Computed values

crystal; symmetry; system; method; remark; formation energy [eV]
Mg4HfN4; P-43m, cubic; neutral Mg self-interstitial (Mg_i), 36-atom host supercell, chemical potentials taken from the elemental phases; r2SCAN+rVV10; doubtful: it includes the strain energy of another functional's geometry; -0.9
Ga2NP; P3m1, trigonal; neutral missing N atom (v_N) (site 1 of 2), 32-atom host supercell, chemical potentials taken from the elemental phases; DFT (r2SCAN); -; 2.8
Mg2PCl; P3m1, trigonal; neutral missing P atom (v_P), 36-atom host supercell, chemical potentials taken from the elemental phases; DFT-PBE; -; 3.5
ordered Sc0.75In0.25N; Pm-3m, cubic; neutral missing N atom (v_N) (next to 6 Sc), 32-atom host supercell, chemical potentials taken from the elemental phases; DFT (r2SCAN); -; 4.5
SnGeO4; Cmmm; neutral Ge vacancy, 24-atom cell, from the pure elements; DFT-PBE; doubtful: it includes the strain energy of another functional's geometry; 11.2
HfZrTiN3; P3m1, trigonal; neutral missing Hf atom (v_Hf), 24-atom host supercell, chemical potentials taken from the elemental phases; PET-OMat-S (machine-learned potential); -; 2.8
filled skutterudite LaFe4P12; -; neutral missing Fe atom (v_Fe), 34-atom host supercell, chemical potentials taken from the elemental phases; DFT-PBE; -; 3.9
ordered In0.25Ga0.75As; P-4m2, tetragonal; neutral In self-interstitial (In_i), 32-atom host supercell, chemical potentials taken from the elemental phases; DFT (LDA); -; 3.0
bismuth monochloride; C2/m, monoclinic; neutral missing Bi atom (v_Bi) (5-fold site), Cl-rich limit, 24-atom supercell; DFT (LDA); doubtful: it includes the strain energy of another functional's geometry; 0.0
ordered Sn0.25Si0.25Ge0.5; P1, triclinic; neutral missing Sn atom (v_Sn) (site 2 of 3), 24-atom host supercell, chemical potentials taken from the elemental phases; RPBE; doubtful: it includes the strain energy of another functional's geometry; 1.6
Rb2BrI; P4/mmm; neutral Rb vacancy (next to 4 Br and 2 I), 32-atom cell, from the pure elements; PET-OMat-S (machine-learned potential); -; 2.8
Rb4VS4; P-43m, cubic; neutral S self-interstitial (S_i), 36-atom host supercell, chemical potentials taken from the elemental phases; DFT-PBEsol; doubtful: it includes the strain energy of another functional's geometry; -0.1
indium(III) nitride; F-43m, cubic; neutral In self-interstitial (In_i), N-rich limit, 32-atom supercell; DFT-PBE; doubtful: it includes the strain energy of another functional's geometry; 7.3
SiC; Imm2; neutral Cu interstitial, 30-atom cell, Si-rich; DFT-PBE; -; 2.4
Mg3La3TlGa2; P3; neutral Ga-on-Mg antisite, 27-atom cell, from the pure elements; PET-OMat-S (machine-learned potential); -; -0.2
SrSc2HfGe2; I4mm, tetragonal; neutral Sc on the Sr site (Sc_Sr), 30-atom host supercell, chemical potentials taken from the elemental phases; PET-OMat-S (machine-learned potential); -; -0.2
K6Si2O7; P21/c, monoclinic; neutral H interstitial defect (H_i), 30-atom host supercell, chemical potentials taken from the elemental phases; WC; doubtful: it includes the strain energy of another functional's geometry; 2.1
RuPtCu2Al8; C222, orthorhombic; neutral missing Al atom (v_Al) (next to 11 Al, 2 Cu, 1 Pt and 1 Ru), 36-atom host supercell, chemical potentials taken from the elemental phases; DFT-PBEsol; -; 1.7
GeSi15; P3m1; neutral Si vacancy (site 12 of 15), 48-atom cell, Ge-rich; DFT-PBEsol; doubtful; 2.6
ordered HfSnS3.5Se0.5; Cm, monoclinic; neutral Se on the S site (Se_S) (site 1 of 5), 24-atom host supercell, chemical potentials taken from the elemental phases; DFT (r2SCAN); -; 0.4
ordered ZnS0.5Se0.5; C222, orthorhombic; neutral missing Se atom (v_Se), +0.75% biaxial strain in the (110) plane (cubic {100}), 32-atom supercell, referenced to the pure elements; PET-OMat-S (machine-learned potential); -; 3.3
wurtzite AlN; P63mc; neutral O interstitial, 48-atom cell, from the pure elements; DFT (LDA); doubtful: it includes the strain energy of another functional's geometry; 0.6
ordered Hf0.25Zr0.75O2; P-42m, tetragonal; neutral Zr self-interstitial (Zr_i), 24-atom host supercell, chemical potentials taken from the elemental phases; DFT-PBEsol; doubtful; 2.9
ordered Sn1.5Ge1.5N4; R3, rhombohedral; neutral missing N atom (v_N) (next to 2 Ge and 1 Sn), 28-atom host supercell, chemical potentials taken from the elemental phases; DFT-PBE; -; 1.1
ordered AlAs0.5Sb0.5; P3m1, trigonal; neutral missing Sb atom (v_Sb), 36-atom host supercell, chemical potentials taken from the elemental phases; DFT-PBE; doubtful: it includes the strain energy of another functional's geometry; 2.4
Na4CaCS; P-6m2, hexagonal; neutral missing C atom (v_C), 28-atom host supercell, chemical potentials taken from the elemental phases; PET-MAD-S 1.6 (machine-learned potential); -; -0.5
TaW3S8; Pmm2, orthorhombic; neutral missing W atom (v_W) (site 2 of 3), 24-atom host supercell, chemical potentials taken from the elemental phases; DFT-PBE; doubtful: it includes the strain energy of another functional's geometry; 6.2
gallium(III) nitride; -; neutral Ga on the N site (Ga_N), 36-atom supercell at +0.75% equibiaxial strain parallel to (0001), N-rich growth conditions; PET-OMat-S (machine-learned potential); -; 7.4
ordered Mg0.2Zn0.8O; Cm, monoclinic; neutral missing O atom (v_O) (site 3 of 5), 30-atom host supercell, chemical potentials taken from the elemental phases; DFT (r2SCAN); -; 4.2
Sb6STe8; P-1, triclinic; neutral Te self-interstitial (Te_i), 30-atom host supercell, chemical potentials taken from the elemental phases; DFT (LDA); doubtful: it includes the strain energy of another functional's geometry; 1.9
eskolaite (chromium(III) oxide); -; neutral Cu interstitial defect (Cu_i), Cr-rich limit, 40-atom supercell; r2SCAN+rVV10; doubtful: it includes the strain energy of another functional's geometry; 5.1
hafnia; P42/nmc, tetragonal; neutral missing O atom (v_O), 24-atom supercell at -3% equibiaxial strain parallel to (001), O-rich growth conditions; SevenNet-0 (machine-learned potential); -; 6.4